| Crystal | Symmetry | System | Method | Computed smallest direct gap [eV] |
|---|---|---|---|---|
| ScInAl2N4 | C2/m | +2% biaxial strain in the (001) plane | TPSSh | 2.793 |